## CeSeCl (space group #129)
HSE06 hybrid DFT results
highest spin moment of any atom: 0.981 μB

## HfZr2TaN4 (space group #156), neutral Hf vacancy, 32-atom host supercell
r2SCAN+SOC results
density of states within about 0.4 eV of the Fermi energy: 0.232 states/eV per atom

## Pt2B (space group #194), Be substituting for Pt, 1 out of 16
r2SCAN meta-GGA results
density of states within about 0.4 eV of the Fermi energy: 0.402 states/eV per atom

## Sr2Zn2Sb2O (space group #194), neutral Sr vacancy (3-fold site), 42-atom host supercell
DFT (PBEsol) results
remark: doubtful: the moment doesn't fit the electron count, so bands are partly filled on this k-mesh
net μ_spin per cell: 0.824 μB
highest spin moment of any atom: 0.039 μB

## NbVCo2Ge2 (space group #6), Ir substituting for Co (site 1 of 8), 1 out of 16
HSE06 hybrid DFT results
remark: doubtful: it includes the strain energy of another functional's geometry
substitution energy E_sub: -0.64 eV

## cadmium tin phosphide chalcopyrite, Ag substituting for Cd, 1 out of 8
vdW-DF-cx results
remark: doubtful: it includes the strain energy of another functional's geometry
substitution energy E_sub: 1.05 eV

## PdCuZnAl(110) (space group #99), 8.6 Å thick film
HISS results
remark: doubtful: it includes the strain energy of another functional's geometry
E_surf: 1.28 J m⁻²

## TiNbWRu (space group #47), neutral W vacancy, 32-atom host supercell
r2SCAN meta-GGA results
average displacement of first-nearest-neighbor atoms away from the defect site: -0.064 Å
displacement d_max of the most displaced host atom: 0.067 Å

## Cr2Nb2C3Si (space group #156), Mn substituting for Cr (site 2 of 4), 25% Mn substitution
r2SCAN meta-GGA results
density of states within about 0.4 eV of the Fermi energy: 0.418 states/eV per atom
spin polarization P close to the Fermi level: 21.77 %
net μ_spin per cell: 9.367 μB
highest spin moment of any atom: 2.935 μB

## V3Cu(100) (space group #65), 9.2 Å thick film
r2SCAN meta-GGA results
E_surf: 2.63 J m⁻²

## ordered LaAl0.5Ga0.5O3 (space group #14)
AM05 results
remark: doubtful: it includes the strain energy of another functional's geometry
ΔE_mix vs. Pnma LaGaO3 and Pnma LaAlO3: 5.628 meV atom⁻¹

## Nb4AlC2 (space group #63)
DFT (PBEsol) results
remark: doubtful: it relaxed to a cell whose proportions differ from the given one's by over 8%
density of states within about 0.4 eV of the Fermi energy: 0.427 states/eV per atom